freestanding ZrO₂ membrane with (001) faces and 6 cation layers, derived from the antipolar orthorhombic Pbca polymorph, Miller indices refer to a 10.1 × 5.3 × 5.1 Å cell, 2 O per 53 Å² cell on each surface replaced by 2 F each by r2SCAN+rVV10 (remark: not checked against measurements) => relative change in interlayer spacing from the bulk value for cation layers 1 and 2 (layer 1 at the surface, mean of the two faces) -2.6 %, relative change in interlayer spacing from the bulk value for cation layers 2 and 3 (layer 1 at the surface, mean of the two faces) -0.2 %, relative change in interlayer spacing from the bulk value for cation layers 3 and 4 (layer 1 at the surface, mean of the two faces) -0.3 %
freestanding HfO₂ membrane with (011) faces and 8 cation layers, derived from the antipolar orthorhombic Pbca polymorph, indexed with a = 10.0 Å, b = 5.2 Å, c = 5.0 Å, coverage of 6 H₂O per 72 Å² on each surface by r2SCAN+rVV10 (remark: not checked against measurements) => relative change in interlayer spacing from the bulk value for cation layers 1 and 2 (layer 1 at the surface, mean of the two faces) -4.0 %, relative change in interlayer spacing from the bulk value for cation layers 2 and 3 (layer 1 at the surface, mean of the two faces) 1.5 %, relative change in interlayer spacing from the bulk value for cation layers 3 and 4 (layer 1 at the surface, mean of the two faces) -0.7 %, relative change in interlayer spacing from the bulk value for cation layers 4 and 5 (layer 1 at the surface, mean of the two faces) 0.6 %